compound & case & method & remark & result \\
\hline
amorphous HfO$_{2}$ surface with an OH density of 6.7 nm⁻² & reaction O-H* + HfCpCl3 → O-Hf(C5H5)Cl2* + HCl (HfCpCl3 = trichloro(cyclopentadienyl)hafnium) at a full inhibitor layer of butanethiol (bound by BuSH + OH* → C4H9S* + H2O; 3.3 per nm²), 1.19 nm² cell, gas at 10 Pa & transition-state theory on rev-vdW-DF2//r2SCAN+rVV10 & not checked against measurements; from a constrained structure, not a true saddle; one patch of a glass that a learned potential made; with estimated vibrations & Arrhenius activation energy for reaction from the adsorbed state (250 °C) 1.05 eV; common logarithm of the forward reaction rate coefficient (per second, from the adsorbed state) at 250 °C 2.1; base-10 logarithm of the reactive sticking coefficient, 250 °C -5.6 \\
bare (001) face of TiSi$_{2}$ in the C54 structure (Strukturbericht notation) & reaction C4H12NSi* + H2O → C4H13NSi + OH* at a full inhibitor layer of bis(dimethylamino)dimethylsilane (bound by SiMe2(NMe2)2 → SiC4H12N* + C2H6N*; 1.3 per nm²), 1.57 nm² cell, gas at 10 Pa & transition-state theory on rev-vdW-DF2//r2SCAN+rVV10 & r2SCAN+rVV10 missed its lab check on layers' densities and losses; the slab has a lower form & Arrhenius activation energy for reaction from the adsorbed state (250 °C) 0.40 eV; common logarithm of the forward reaction rate coefficient (per second, from the adsorbed state) at 250 °C 8.7; log10 of the reverse rate constant in s⁻¹ at 250 °C 3.2; Arrhenius activation energy for desorption of the gaseous product at 250 °C 1.05 eV; log10 of the desorption rate constant of the gaseous product in s⁻¹ at 250 °C 9.2; base-10 logarithm of the reactive sticking coefficient, 250 °C -1.6 \\
β-Si3N4(0001) with 6.0 OH and 6.0 NH per nm², carrying the product of O-H* + Mo(NtBu)2(NMe2)2 → O-Mo(NtBu)2(NMe2)* + HNMe2 & reaction Mo(NtBu)2(NMe2)* + H2 → MoH(NtBu)2* + HNMe2, 1.50 nm² cell, gas at 10 Pa & transition-state theory on ωB97M-V//r2SCAN+rVV10 & not checked against measurements; the adsorbed and transition states count from slightly different forms of the surface; the precursor's own reaction is doubtful; the reference surface relaxed to a lower form; the slab has a lower form & Arrhenius activation energy for reaction from the adsorbed state (250 °C) 1.55 eV; common logarithm of the forward reaction rate coefficient (per second, from the adsorbed state) at 250 °C -4.5 \\
amorphous Al$_{2}$O$_{3}$ surface with an OH density of 7.2 nm⁻² & reaction C4H10O3P* + H2O → BuPO3H2 + OH* at a full inhibitor layer of butylphosphonic acid (bound by BuPO3H2 + OH* → PC4H10O3* + H2O; 5.4 per nm²), 1.11 nm² cell, gas at 10 Pa & transition-state theory on optB88-vdW//r2SCAN+rVV10 & r2SCAN+rVV10 missed its lab check on layers' densities and losses; an upper limit; one patch of a glass that a learned potential made; the reference surface relaxed to a lower form; the slab has a lower form & Arrhenius activation energy for reaction from the adsorbed state (250 °C) 0.84 eV; common logarithm of the forward reaction rate coefficient (per second, from the adsorbed state) at 250 °C 3.2; base-10 logarithm of the reactive sticking coefficient, 250 °C -11.1 \\
amorphous SiO$_{2}$ surface with an OH density of 4.1 nm⁻² & reaction [C6H5O]* + Ru(EtCp)2 → EtCp* + [C6H5O]Ru(EtCp) (Ru(EtCp)2 = bis(ethylcyclopentadienyl)ruthenium) at a full inhibitor layer of phenol (bound by phenol + OH* → C6H5O* + H2O; 4.1 per nm²), less one molecule per cell,, 1.45 nm² cell, gas at 10 Pa & transition-state theory on HSE06-D3(BJ)//r2SCAN+rVV10 & not checked against measurements; from a constrained structure, not a true saddle; one patch of a glass that a learned potential made; the slab has a lower form; with estimated vibrations & Arrhenius activation energy for reaction from the adsorbed state (250 °C) 5.01 eV; common logarithm of the forward reaction rate coefficient (per second, from the adsorbed state) at 250 °C -37.2; base-10 logarithm of the reactive sticking coefficient, 250 °C -47.5 \\
W(110), with half a layer of O in threefold hollows (2×1) & reaction Ru(tmm)(CO)3 → Ru(tmm)(CO)2* + CO* (Ru(tmm)(CO)3 = tricarbonyl(trimethylenemethane)ruthenium), 1.13 nm² cell, gas at 10 Pa & transition-state theory on rev-vdW-DF2//r2SCAN+rVV10 & this method missed its lab check on sticking probabilities; a bond of the adsorbed molecule is much longer than in the gas; a lower path may exist; a lower, reacted state exists; the saddle may be that of another motion & Arrhenius activation energy for reaction from the adsorbed state (250 °C) 0.23 eV; common logarithm of the forward reaction rate coefficient (per second, from the adsorbed state) at 250 °C 10.7; lg(r$_{f}$ / s⁻¹) per site, reverse reaction excluded, T = 250 °C 2.4 \\
(0001) face of ruthenium with atomic oxygen adsorbed in one of every four hcp hollows (2×2 periodicity) & reaction Hf(NMe2)4 → C8H23HfN4* + H* (by C-H scission, on the surface's metal atoms; Hf(NMe2)4 = tetrakis(dimethylamido)hafnium) at a full inhibitor layer of aniline (bound by aniline → C6H6N* + ½ H2; 4.0 per nm²), less one molecule per cell,, 1.76 nm² cell, gas at 10 Pa & transition-state theory on optB88-vdW//r2SCAN+rVV10 & not checked against measurements; with estimated vibrations & Arrhenius activation energy for reaction from the adsorbed state (250 °C) 0.95 eV; common logarithm of the forward reaction rate coefficient (per second, from the adsorbed state) at 250 °C 0.6; log10 of the reverse rate constant in s⁻¹ at 250 °C 12.9; base-10 logarithm of the reactive sticking coefficient, 250 °C -7.1 \\
clean (100)-oriented TiN surface & reaction Mo(cht)(CO)3 → C10H7MoO3* + H* (by C-H scission, on the surface's metal atoms; Mo(cht)(CO)3 = tricarbonyl(cycloheptatriene)molybdenum) at a full inhibitor layer of trimethoxy(propyl)silane (bound by Si(nPr)(OMe)3 → SiC5H13O2* + CH3O*; 1.7 per nm²), 1.78 nm² cell, gas at 10 Pa & transition-state theory on r2SCAN+rVV10 & not checked against measurements; an unconfirmed saddle; with estimated vibrations & Arrhenius activation energy for reaction from the adsorbed state (250 °C) 1.99 eV; log10(A / s⁻¹) for the reaction from the adsorbed state at 250 °C 13.1; common logarithm of the forward reaction rate coefficient (per second, from the adsorbed state) at 250 °C -6.1; log10 of the reverse rate constant in s⁻¹ at 250 °C 9.2; base-10 logarithm of the reactive sticking coefficient, 250 °C -15.7 \\
Cu(111) (clean surface) & reaction C3H7O* + H2 → iPrOH + H* at a full inhibitor layer of isopropanol (bound by iPrOH → C3H7O* + ½ H2; 3.4 per nm²), 1.48 nm² cell, gas at 10 Pa & transition-state theory on optB88-vdW//r2SCAN+rVV10 & r2SCAN+rVV10 missed its lab check on layers' densities and losses & Arrhenius activation energy for reaction from the adsorbed state (250 °C) 0.57 eV; common logarithm of the forward reaction rate coefficient (per second, from the adsorbed state) at 250 °C 5.6; log10 of the reverse rate constant in s⁻¹ at 250 °C 6.0; Arrhenius activation energy for desorption of the gaseous product at 250 °C 0.53 eV; log10 of the desorption rate constant of the gaseous product in s⁻¹ at 250 °C 11.0; base-10 logarithm of the reactive sticking coefficient, 250 °C -7.7 \\
Mo(110), with half a layer of O in threefold hollows (2×1) & reaction Ru(tmm)(CO)3 → RuC6H6O2* + CO* (Ru(tmm)(CO)3 = tricarbonyl(trimethylenemethane)ruthenium) at a full inhibitor layer of aniline (bound by aniline → C6H6N* + ½ H2; 3.9 per nm²), 1.82 nm² cell, gas at 10 Pa & transition-state theory on rev-vdW-DF2//r2SCAN+rVV10 & not checked against measurements; a higher saddle may lie on the way; from a constrained structure, not a true saddle; the inhibitors move aside, over an unknown barrier; with estimated vibrations & Arrhenius activation energy for reaction from the adsorbed state (250 °C) 3.18 eV; common logarithm of the forward reaction rate coefficient (per second, from the adsorbed state) at 250 °C -18.1; log10 of the reverse rate constant in s⁻¹ at 250 °C 3.2; lg(r$_{f}$ / s⁻¹) per site, reverse reaction excluded, T = 250 °C -29.0 \\
rutile SnO$_{2}$(110), hydroxylated (terminal OH: 4.7 nm⁻², bridging OH: 4.7 nm⁻²) & reaction O-H* + MoF6 → O-MoF5* + HF, 1.29 nm² cell, gas at 10 Pa & transition-state theory on rev-vdW-DF2//r2SCAN+rVV10 & this method missed its lab check on sticking probabilities; a lower path may exist; a proton moves first, over the path's highest saddle; includes a surface proton's move; other bonds change too; sensitive to the slab's thickness & Arrhenius activation energy for reaction from the adsorbed state (250 °C) 0.25 eV; common logarithm of the forward reaction rate coefficient (per second, from the adsorbed state) at 250 °C 11.1 \\
(110) face of silicon in which every outermost atom carries one hydrogen atom & reaction Si-H* + MoO2Cl2 → Si-Cl* + MoHO2Cl, 1.25 nm² cell, gas at 10 Pa & transition-state theory on HSE06-D3(BJ)//r2SCAN+rVV10 & r2SCAN+rVV10 missed its lab check on sticking probabilities & Arrhenius activation energy for reaction from the adsorbed state (250 °C) 1.23 eV; common logarithm of the forward reaction rate coefficient (per second, from the adsorbed state) at 250 °C 0.0; log10 of the reverse rate constant in s⁻¹ at 250 °C 3.4; base-10 logarithm of the reactive sticking coefficient, 250 °C -12.4 \\
native-oxide model for ruthenium consisting of a disordered RuO$_{2}$ layer on Ru(0001) with 3.8 OH per square nanometre & reaction O-H* + Hf(NMe2)4 → O-Hf(NMe2)3* + HNMe2 (Hf(NMe2)4 = tetrakis(dimethylamido)hafnium) at a full inhibitor layer of pyridine (bound by pyridine → pyridine*; 1.9 per nm²), 1.57 nm² cell, gas at 10 Pa & transition-state theory on rev-vdW-DF2//r2SCAN+rVV10 & not checked against measurements; its electronic state is in doubt; one patch of a glass that a learned potential made; the reference layer relaxed to a lower form; with estimated vibrations & Arrhenius activation energy for reaction from the adsorbed state (250 °C) 0.09 eV; common logarithm of the forward reaction rate coefficient (per second, from the adsorbed state) at 250 °C 12.2; log10 of the reverse rate constant in s⁻¹ at 250 °C 5.8; base-10 logarithm of the reactive sticking coefficient, 250 °C -0.1 \\
H-terminated 4H-SiC(0001) (one H per surface Si atom) & reaction Ru(tmm)(CO)3 → Ru(tmm)(CO)2* + CO (Ru(tmm)(CO)3 = tricarbonyl(trimethylenemethane)ruthenium), 0.98 nm² cell, gas at 10 Pa & transition-state theory on rev-vdW-DF2//r2SCAN+rVV10 & this method missed its lab check on sticking probabilities; on the hexagonally stacked one of this polytype's two terraces & Arrhenius activation energy for reaction from the adsorbed state (250 °C) 1.88 eV; common logarithm of the forward reaction rate coefficient (per second, from the adsorbed state) at 250 °C -4.1; log10 of the reverse rate constant in s⁻¹ at 250 °C 6.3; base-10 logarithm of the reactive sticking coefficient, 250 °C -18.9 \\
Rh(111) (clean surface) & reaction Hf(NMe2)4 → C8H23HfN4* + H* (by C-H scission; Hf(NMe2)4 = tetrakis(dimethylamido)hafnium) at a full inhibitor layer of (dimethylamino)trimethylsilane (bound by SiMe3(NMe2) → SiC5H14N* + ½ H2; 2.0 per nm²), 0.99 nm² cell, gas at 10 Pa & transition-state theory on optB88-vdW//r2SCAN+rVV10 & not checked against measurements; its electronic state is in doubt; r2SCAN+rVV10's magnetism here may be an artefact; with estimated vibrations & Arrhenius activation energy for reaction from the adsorbed state (250 °C) 0.81 eV; common logarithm of the forward reaction rate coefficient (per second, from the adsorbed state) at 250 °C 0.7; log10 of the reverse rate constant in s⁻¹ at 250 °C 9.0; base-10 logarithm of the reactive sticking coefficient, 250 °C -7.3 \\
La$_{2}$O$_{3}$(0001) (hexagonal, hydroxylated, 10.0 OH/nm²) & reaction Ru(tmm)(CO)3 → RuC7H6O3* (in which the surface's O-H bond parts; Ru(tmm)(CO)3 = tricarbonyl(trimethylenemethane)ruthenium) at a full inhibitor layer of butanethiol (bound by BuSH + OH* → C4H9S* + H2O; 5.8 per nm²), 1.20 nm² cell, gas at 10 Pa & transition-state theory on HSE06-D3(BJ)//r2SCAN+rVV10 & not checked against measurements; from a constrained structure, not a true saddle; the slab has a lower form; the surface has many forms, and lower ones may exist; with estimated vibrations & Arrhenius activation energy for reaction from the adsorbed state (250 °C) 5.67 eV; common logarithm of the forward reaction rate coefficient (per second, from the adsorbed state) at 250 °C -42.3; base-10 logarithm of the reactive sticking coefficient, 250 °C -57.8 \\
clean p(2×2)-reconstructed Ge(100) surface with asymmetric dimers & reaction Ge2H6 → GeH3* + GeH3*, 1.28 nm² cell, gas at 10 Pa & transition-state theory on HSE06-D3(BJ)//r2SCAN+rVV10 & r2SCAN+rVV10 missed its lab check on sticking probabilities; a lower path may exist; an approximate top, which may be no true saddle & Arrhenius activation energy for reaction from the adsorbed state (250 °C) 0.53 eV; common logarithm of the forward reaction rate coefficient (per second, from the adsorbed state) at 250 °C 7.1; log10 of the reverse rate constant in s⁻¹ at 250 °C -6.7; base-10 logarithm of the reactive sticking coefficient, 250 °C -2.0 \\